DFT results

InAlAsSb (space group R3m), -3.6% biaxial strain in the (0001) plane / DFT (PBEsol) / theoretical electronic band gap: 0.0 eV
HfSn3Se8 (space group P-3m1), -3.6% biaxial strain in the (0001) plane, other dimensions held / HSE06@PBE (remark: doubtful: the step to a band edge, which was taken from another method's bands, may not hold here) / theoretical electronic band gap: 0.5 eV
cubic lutetium zinc sulfide Lu2ZnS4 (space group Fd-3m), lattice fixed to that of Lu2CdS4 / HSE06@PBE / theoretical electronic band gap: 1.8 eV; vs experimental value: unstrained Lu2ZnS4 (olivine type, Pnma): band gap = 3.7 eV
Mn2PI (space group P-6m2) / DFT (PBE) (remark: not the ground state) / theoretical electronic band gap: 0.0 eV
KBiZr2O6 (space group Pmm2), +3.6% uniaxial strain along [010], other dimensions held / DFT (PBE) / theoretical electronic band gap: 3.1 eV
Y6NiI10 (space group P-1) / DFT (LDA) / theoretical electronic band gap: 0.3 eV
hexagonal iron antimonide FeSb (space group P63/mmc), AFM, alternating (10-10) planes / LAK / theoretical electronic band gap: 0.0 eV
hexagonal LaPt2Zn intermetallic (space group P63/mmc) / WC / theoretical electronic band gap: 0.0 eV
cubic lithium niobium sulfide Li3NbS4 (space group P-43m), (001) in-plane biaxial strain of +2.25% / GW (G0W0@PBE) / theoretical electronic band gap: 5.1 eV
monoclinic Hf2SiN4 (space group Pm) / B3LYP / theoretical electronic band gap: 3.8 eV
Sn2Ge3C7 (space group P3m1) / DFT (PBEsol) / theoretical electronic band gap: 0.0 eV
NaBiCl4, sheet / DFT (PBEsol) / theoretical electronic band gap: 2.8 eV